Calculated properties

Formula	Symmetry	Theory	Excess enthalpy over a mechanical mixture of R-3c AlF3 and R-3c ScF3 [meV/atom]
AlF6Sc	R-3, no. 148	OFR2	-5.197